First-principles data

[r²SCAN+rVV10] clean platinum (111) surface, reaction MoO2Cl2 → MoO2Cl* + Cl* at a full inhibitor layer of butylphosphonic acid (bound by BuPO3H2 → PC4H10O3* + ½ H2; 4.8 per nm²), 1.67 nm² surface unit cell (remark: not checked against measurements): energy change of reaction from isolated reactants to adsorbed products = -0.33 eV
[transition-state theory on r²SCAN+rVV10] pristine NiAl(110), reaction Ru(EtCp)2 → C14H17Ru* + H* (by C-H scission; Ru(EtCp)2 = bis(ethylcyclopentadienyl)ruthenium) at a full inhibitor layer of butanethiol (bound by BuSH → C4H9S* + ½ H2; 6.5 per nm²), 0.92 nm² surface unit cell, gas-phase pressure of 10 Pa (remark: not checked against measurements; a surface atom is drawn up, over an unknown barrier; an inhibitor lifts off the surface, over an unknown barrier; crowded by its periodic images; from a constrained structure, not a true saddle; includes a rearrangement of the surface; its electronic state is in doubt; with estimated vibrations): Arrhenius activation energy of the reaction from the adsorbed state at 250 °C = 3.36 eV, log10 of the prefactor of the reaction from the adsorbed state in s⁻¹ at 250 °C = 14.0, log10(k/s⁻¹) from the adsorbed state at 250 °C = -18.3
[r²SCAN+rVV10] a-Al2O3 slab with 7.2 surface OH per nm², reaction O-[C3H9Si]* + WF6 → O-WF5* + [C3H9Si]F at a full inhibitor layer of (dimethylamino)trimethylsilane (bound by SiMe3(NMe2) + H* → SiC3H9* + C2H7N; 2.7 per nm²), 1.11 nm² surface unit cell (remark: one patch of a glass that a learned potential made; the slab has a lower form): Si–F distance of the forming or breaking bond in the activated complex = 1.84 Å, W–O distance of the forming or breaking bond in the activated complex = 1.91 Å, Si–O distance of the forming or breaking bond in the activated complex = 2.07 Å, W–F distance of the forming or breaking bond in the activated complex = 2.12 Å
[optB88-vdW//r²SCAN+rVV10] clean ruthenium (0001) surface, reaction HfCp(NMe2)3 → C11H22HfN3* + H* (by C-H scission; HfCp(NMe2)3 = (cyclopentadienyl)tris(dimethylamido)hafnium) at a full inhibitor layer of (dimethylamino)dimethyl(octyl)silane (bound by SiMe2(nOct)(NMe2) → SiC12H28N* + ½ H2; 1.9 per nm²), less one molecule per cell,, 1.57 nm² surface unit cell (remark: not checked against measurements; the reference layer relaxed to a lower form): ETS − E(separated reactants) = -0.28 eV, activation energy from the adsorbed state = 1.09 eV, ΔETS = ETS(with inhibitor) − ETS(without inhibitor), best site on each surface = 1.89 eV, energy change of reaction from isolated reactants to adsorbed products = -0.93 eV